First-principles data

Q: What does HSE06 give for the Fe-H pair (Fe_Ga–H_i) in monoclinic Ga2O3 (charge 0, spin 2, on the Ga site with 6 O at a mean 2.00 Å, about C1 symmetry, nucleus: O with 2 Ga at 1.81 to 1.82 Å and 1 Fe at 1.99 Å, 1.99 Å from the atom with the most spin)?
A: The isotropic ¹⁷O HFCC is -12.4 MHz, the uniaxial hyperfine constant b of the oxygen-17 nucleus (A∥ = a + 2b) is -1.06 MHz, the e²qQ/h for ¹⁷O is 5.96 MHz, the quadrupolar asymmetry parameter η_Q is 0.37, the Voronoi spin population of the atom is 0.061 electrons and the integrated s spin density inside the atomic PAW sphere is 0.005 electrons.

Task: estimate the HSE06 result for Ru at the Ti position (RuTi) in rutile (O2Ti) (charge -1, spin 1/2, about D2h symmetry, nucleus: O with 2 Ti at 1.86 to 1.94 Å and 1 Ru at 2.05 Å, 2.05 Å from the atom with the most spin, mean of 4 alike).
Answer: isotropic ¹⁷O HFCC -0.24 MHz, uniaxial hyperfine constant b of the oxygen-17 nucleus (A∥ = a + 2b) -2.62 MHz, e²qQ/h for ¹⁷O -3.48 MHz, quadrupolar asymmetry parameter η_Q 0.60, Voronoi spin population of the atom 0.013 electrons and atomic p spin population ρ_p (PAW sphere) 0.006 electrons

Q: What does HSE06 give for the F-Ge pair (FO–GeLa) in hexagonal La2O3 (charge -1, spin 1/2, on the O site with 4 La at a mean 2.39 Å, about C1 symmetry, nucleus: O with 5 La at 2.39 to 2.85 Å, 3.44 Å from the atom with the most spin) (remark: this charge is never the stable one)?
A: The isotropic ¹⁷O HFCC is -9.18 MHz, the uniaxial hyperfine constant b of the oxygen-17 nucleus (A∥ = a + 2b) is -2.23 MHz, the e²qQ/h for ¹⁷O is 1.54 MHz, the quadrupolar asymmetry parameter η_Q is 0.22, the Voronoi spin population of the atom is 0.023 electrons and the integrated s spin density inside the atomic PAW sphere is 0.001 electrons.

Q: What does r2SCAN on HSE06 geometries give for Ge on Si's site next to Mg on Si's site in α-quartz SiO2 (space group P3221) (charge -1, spin 1/2, about C1 symmetry, nucleus: O with 2 Si at 1.61 to 1.63 Å, 5.01 Å from the atom with the most spin) (remark: HSE06, which gave the structure, may spread the hole too far; in a test radical the isotropic part was over 25% off the all-electron value)?
A: The isotropic ¹⁷O HFCC is -2.67 MHz and the uniaxial hyperfine constant b of the oxygen-17 nucleus (A∥ = a + 2b) is -6.38 MHz.

Task: estimate the HSE06 result for the La-Sn pair (LaHf–SnHf) in monoclinic HfO2 (space group P21/c) (charge 0, spin 1/2, about C1 symmetry, nucleus: O with 1 Sn at 2.00 Å, 1 Hf at 2.09 Å, 1 O at 2.14 Å and 1 La at 2.41 Å, 2.14 Å from the atom with the most spin).
Answer: isotropic ¹⁷O HFCC -54.4 MHz, uniaxial hyperfine constant b of the oxygen-17 nucleus (A∥ = a + 2b) -61.8 MHz, e²qQ/h for ¹⁷O 6.03 MHz, quadrupolar asymmetry parameter η_Q 0.61, Voronoi spin population of the atom 0.370 electrons and integrated s spin density inside the atomic PAW sphere 0.009 electrons

Q: What does DD-PBE0 on HSE06 geometries give for the Ca-Ca pair (CaY–CaY) in cubic O3Y2 (space group Ia-3) (charge -1, spin 1/2, on the Y site with 6 O at a mean 2.28 Å and the Y site with 6 O at a mean 2.28 Å, about C1 symmetry, nucleus: O with 2 Y at 2.29 to 2.32 Å and 2 Ca at 2.49 to 2.63 Å, with the most spin) (remark: this charge is never the stable one)?
A: The isotropic ¹⁷O HFCC is -38.8 MHz, the uniaxial hyperfine constant b of the oxygen-17 nucleus (A∥ = a + 2b) is -124 MHz, the e²qQ/h for ¹⁷O is -15.7 MHz and the Voronoi spin population of the atom is 0.859 electrons.

Q: What does r2SCAN on HSE06 geometries give for Rh on Zn's site in wurtzite ZnO (space group P63mc) (charge 0, spin 3/2, about C3v symmetry, nucleus: O with 4 Zn at 1.96 to 1.98 Å, 5.01 Å from the atom with the most spin, mean of 6 alike) (remark: in a test radical the isotropic part was over 25% off the all-electron value)?
A: The isotropic ¹⁷O HFCC is -1.36 MHz and the uniaxial hyperfine constant b of the oxygen-17 nucleus (A∥ = a + 2b) is -0.25 MHz.

Task: estimate the DD-PBE0 on HSE06 geometries result for the Hf-vacancy pair (HfAl–VAl) in corundum (Al2O3) (charge -3, spin 1/2, about C1 symmetry, nucleus: O with 3 Al at 1.81 to 1.93 Å and 1 Hf at 2.15 Å, 2.15 Å from the atom with the most spin).
Answer: isotropic ¹⁷O HFCC 2.68 MHz, uniaxial hyperfine constant b of the oxygen-17 nucleus (A∥ = a + 2b) -4.00 MHz, e²qQ/h for ¹⁷O 1.97 MHz and Voronoi spin population of the atom 0.056 electrons